First-principles data

crystal, symmetry, system, method, remark, top of the highest hop in which the guest moves (above the lowest guest-vacancy pair) [eV]
Au, "Fm3̄m, No. 225", "vacancy-mediated Os diffusion, on the Au sublattice, in a pair with one Au vacancy", RPBE on r2SCAN geometries, not checked against measurements, 1.44